Calculations on BaCu2O2 (I41/amd) with SevenNet-l3i5 (machine-learned potential) yield a heat of formation of -1.34 eV/atom.
With PBE+D3(BJ), we obtain for InVTe3 (P3m1) ((0001)-plane biaxial strain: +2%, cell clamped out of plane) an average DOS within approximately ±0.2 eV of the Fermi level of 0.645 states/eV per atom, an electron spin polarization in an energy window around E_F of 94.43 %, a max. atomic spin moment m_s of 1.983 μB, a strain-induced change in total energy of 5.715 meV per atom and a mean in-plane stress (negative in compression) of 1.616 GPa.
With TPSS, we obtain for Lu2FeAlO6 (I4/m) (remark: not the ground state) a total magnetic moment per atom of 0.10 μ_B/atom.
Calculations on LuInSi2O7 (C2) with GGA-PBEsol yield a V/N of 12.3 Å3/atom.
Calculations on TiTaO4 (Pnc2) with GGA-PBEsol yield a calculated density of 7.373 g/cm³, an average nearest-neighbor distance of 1.956 angstrom, a unit-cell edge length a of 5.042 angstrom, a b-axis length of 4.652 angstrom, a lattice parameter c of 5.622 angstrom and a ⟨d_NN⟩ (Ti site, 6-fold coordination) of 2.022 angstrom.
With r²SCAN, we obtain for ordered Zr1.5Ti0.5O3Te (Pm) ((010) plane strained biaxially by -0.8%) a calculated E_g of 0.25 eV.
With optB88-vdW, we obtain for HfSi3O8 (C2) an electron effective mass m* of 0.59 m_e.
With BLYP, we obtain for Co3NiGe4 (R3) (remark: doubtful: the k-mesh, or the interpolation on it, may be too coarse) an average DOS within approximately ±0.2 eV of the Fermi level of 0.478 states/eV per atom.